Simulation summary

formula; case; functional; remark; result
NH3-covered Al-terminated RuAl(100); simulation cell of 1.07 nm² in the surface plane; r2SCAN+rVV10//rev-vdW-DF2; "not checked against measurements; at best metastable in rev-vdW-DF2; the program warned about an electronic state"; average binding energy per adsorbate at 8.4 per nm², with negative meaning bound -0.56 eV
NH3-covered Si-terminated NbSi2(10-12); simulation cell of 1.53 nm² in the surface plane; r2SCAN+rVV10//rev-vdW-DF2; not checked against measurements; average binding energy per adsorbate at 0.7 per nm², with negative meaning bound -0.98 eV
an adlayer of CH3 on Si-terminated hexagonal MoSi2(10-11); 1.07 nm² cell; optB88-vdW//rev-vdW-DF2; "not checked against measurements; lies above a mixture of thinner and denser layers in rev-vdW-DF2"; average binding energy per adsorbate at 7.5 per nm², with negative meaning bound -2.18 eV
an adlayer of CH3 on Si-terminated tetragonal WSi2(112); 1.24 nm² cell; rev-vdW-DF2; "not checked against measurements; the surface itself rearranges; at best metastable in rev-vdW-DF2; a forced packing, past saturation"; "average binding energy per adsorbate at 12.9 per nm², with negative meaning bound -1.45 eV; average binding energy per adsorbate at 13.7 per nm², with negative meaning bound -1.25 eV"
Ir(111) slab with a CH3 adsorbate layer; simulation cell of 1.03 nm² in the surface plane; optB88-vdW//rev-vdW-DF2; -; average binding energy per adsorbate at 10.7 per nm², with negative meaning bound -1.68 eV
Rh(211) slab with a CH2CHCHCH2 adsorbate layer; simulation cell of 1.07 nm² in the surface plane; RPBE//rev-vdW-DF2; -; "average binding energy per adsorbate at 0.9 per nm², with negative meaning bound -1.73 eV; average binding energy per adsorbate at 1.9 per nm², with negative meaning bound -1.71 eV; average binding energy per adsorbate at 2.8 per nm², with negative meaning bound -1.15 eV; average binding energy per adsorbate at 3.7 per nm², with negative meaning bound -0.67 eV"
CO adlayer on the Ru/Si-terminated RuSi(110) surface (CsCl structure); simulation cell of 0.97 nm² in the surface plane; r2SCAN+rVV10//rev-vdW-DF2; "not checked against measurements; a forced packing, past saturation"; "average binding energy per adsorbate at 13.4 per nm², with negative meaning bound -0.91 eV; average binding energy per adsorbate at 14.4 per nm², with negative meaning bound -0.75 eV"
an adlayer of CH3 on Ru(0001); 1.02 nm² cell; RPBE//rev-vdW-DF2; -; "average binding energy per adsorbate at 1.0 per nm², with negative meaning bound -1.78 eV; average binding energy per adsorbate at 2.9 per nm², with negative meaning bound -1.73 eV; average binding energy per adsorbate at 3.9 per nm², with negative meaning bound -1.71 eV; average binding energy per adsorbate at 5.9 per nm², with negative meaning bound -1.60 eV; average binding energy per adsorbate at 6.9 per nm², with negative meaning bound -1.58 eV; average binding energy per adsorbate at 7.9 per nm², with negative meaning bound -1.54 eV"
adsorbed PF3 on the Co/Si-terminated (110) surface of CoSi2; simulation cell of 1.21 nm² in the surface plane; RPBE//rev-vdW-DF2; "not checked against measurements; at best metastable in rev-vdW-DF2; a forced packing, past saturation"; average binding energy per adsorbate at 6.6 per nm², with negative meaning bound 0.30 eV
adlayer of PhMe on Mo(110); simulation cell of 1.75 nm² in the surface plane; rev-vdW-DF2; "not checked against measurements; a forced packing, past saturation"; average binding energy per adsorbate at 2.9 per nm², with negative meaning bound -1.84 eV
CO-covered Si-terminated NiSi2(111); simulation cell of 1.15 nm² in the surface plane; optB88-vdW//rev-vdW-DF2; not checked against measurements; "average binding energy per adsorbate at 0.9 per nm², with negative meaning bound -0.26 eV; average binding energy per adsorbate at 3.5 per nm², with negative meaning bound -0.33 eV; average binding energy per adsorbate at 5.2 per nm², with negative meaning bound -0.34 eV"
adsorbed NH3 on the Al/Ir-terminated (110) surface of IrAl; simulation cell of 1.02 nm² in the surface plane; optB88-vdW//rev-vdW-DF2; not checked against measurements; "average binding energy per adsorbate at 1.0 per nm², with negative meaning bound -0.95 eV; average binding energy per adsorbate at 2.0 per nm², with negative meaning bound -0.85 eV; average binding energy per adsorbate at 2.9 per nm², with negative meaning bound -0.76 eV; average binding energy per adsorbate at 3.9 per nm², with negative meaning bound -0.72 eV; average binding energy per adsorbate at 4.9 per nm², with negative meaning bound -0.62 eV; average binding energy per adsorbate at 5.9 per nm², with negative meaning bound -0.55 eV"
CO adlayer on the Mo/N-terminated β-Mo2N(001) surface; simulation cell of 1.08 nm² in the surface plane; r2SCAN+rVV10//rev-vdW-DF2; "not checked against measurements; a forced packing, past saturation"; average binding energy per adsorbate at 15.7 per nm², with negative meaning bound -1.11 eV
adsorbed AlF on the Al/Ni-terminated (110) surface of NiAl; simulation cell of 0.94 nm² in the surface plane; RPBE//rev-vdW-DF2; "not checked against measurements; the surface itself rearranges"; average binding energy per adsorbate at 12.8 per nm², with negative meaning bound -1.74 eV
NH3* on Si-terminated IrSi(011) (axis setting b < a < c); simulation cell of 1.57 nm² in the surface plane; RPBE//rev-vdW-DF2; "not checked against measurements; the program warned about an electronic state"; average binding energy per adsorbate at 5.1 per nm², with negative meaning bound -0.31 eV
1,5-cyclooctadiene (cod) adlayer on Pt(111); 1.69 nm² cell, cod: 1,5-cyclooctadiene; optB88-vdW//rev-vdW-DF2; "not checked against measurements; lies above a mixture of thinner and denser layers in rev-vdW-DF2"; average binding energy per adsorbate at 2.4 per nm², with negative meaning bound -1.97 eV